Simulation summary

r2SCAN, with a whole hole run on Zr4ON3 [Cmmm] finished: σ_abs at the first N K-edge XAS peak (FCH) = 1.589 Mb, energy of the first absorption maximum at the nitrogen K edge in the full-core-hole (FCH) approximation = 400.05 eV, position of the first maximum in the first derivative of the full-core-hole N K-edge XAS spectrum = 397.8 eV, N K-edge XANES main peak position with a full core hole = 400.0 eV
r2SCAN, with a whole hole run on rock-salt TiN [Fm-3m] finished: σ_abs at the first N K-edge XAS peak (FCH) = 1.612 Mb, energy of the first absorption maximum at the nitrogen K edge in the full-core-hole (FCH) approximation = 399.07 eV, position of the first maximum in the first derivative of the full-core-hole N K-edge XAS spectrum = 397.4 eV, N K-edge XANES main peak position with a full core hole = 399.1 eV